First-principles data

Within r²SCAN, V_Y^× (site 2 of 2) in Y6As5S (space group C2/m, #12) (36-atom supercell) is found to have a DOS near E_F (about ±0.4 eV) of 0.131 states/eV per atom.
Ta substituting for Zr (next to 2 C and 4 N) in Hf3Zr3CN3 (space group P1) (1 in 9) was studied in r²SCAN (remark: doubtful: the cells may differ in a second way, such as a distortion that only some of them made, so their differences needn't come from the stated change), where its DOS near E_F (about ±0.4 eV) equals 0.576 states/eV per atom.